DFT results

Compound  Space group  Theory  Result
Ag₂CuHgCl₆  #1  r²SCAN+rVV10  electron density-of-states effective mass 5.9 mₑ; effective conduction band density of states (300 K) 3.6e+20 cm⁻³; ΔE to next CB (same spin) 1.65 eV; hole effective mass m_h* 5.9 mₑ; density-of-states mass m_d* for holes 6.1 mₑ; effective density of states in the valence band at room temperature 3.8e+20 cm⁻³
SrV₃(BO₃)₄  #1  r²SCAN+U  valence band edge splitting ΔE_v between spin channels 1.70 eV; energy of the other spin channel's band edge above the conduction band minimum 1.76 eV
Tl₄Sc₃NpTe₈  #166  r²SCAN+rVV10  6s-projected electron count per Tl site in the occupied bands 1.9; Tl 6s-band center vs. VBM (occupied states) -5.59 eV; 6p-projected electron count per Tl site in the occupied bands 1.1; 3d-projected electron count per Sc site in the occupied bands 1.7; Sc 3d-band center vs. VBM (occupied states) -2.73 eV; 6d-projected electron count per Np site in the occupied bands 2.1
CsLiPtBr₆  #149  HSE  calculated band gap E_g 2.84 eV
La₆RhZn  #139  r²SCAN  11 component of the elastic stiffness tensor in Voigt notation 57.9 GPa; 12 component of the elastic stiffness tensor in Voigt notation 30.2 GPa; 13 component of the elastic stiffness tensor in Voigt notation 29.0 GPa; 33 component of the elastic stiffness tensor in Voigt notation 48.7 GPa; 44 component of the elastic stiffness tensor in Voigt notation 15.3 GPa; 66 component of the elastic stiffness tensor in Voigt notation 24.6 GPa
FeZn₁₅  #187  r²SCAN  DOS(E_F) 0.26 per eV per atom
LaAg6Zn6  Immm  r²SCAN  DOS(E_F) 0.36 per eV per atom
TiAl  #63  r²SCAN  ⟨q_Bader⟩(Ti) 0.91 e; ⟨q_Bader⟩(Al) -0.91 e